Calculated properties

At the r²SCAN+rVV10 level, a shorted capacitor of tetragonal (P4mm) KNbO3 (001) between NiO2-ended LaNiO3(001) electrodes (17 cation planes thick, ending in KO, cubic perovskite LaNiO3 strained to fit the film, abrupt single-domain model, at the interface that the polarization points away from) (remark: not checked against measurements) shows a N_contacts/A for O(film)–Ni(electrode) of 6.3 per nm², a minimum O(film)–Ni(electrode) interatomic distance d_min of 1.78 Å, an average O(film)–Ni(electrode) bond length of 1.78 Å, a N_contacts/A for K(film)–O(electrode) of 25.4 per nm², a minimum K(film)–O(electrode) interatomic distance d_min of 2.85 Å and an average K(film)–O(electrode) bond length of 2.85 Å.